Simulation summary

germanium (Ge) [P4_2/mnm] / GFN1-xTB (tight binding) / energy relative to the diamond cubic phase 48.02 meV atom⁻¹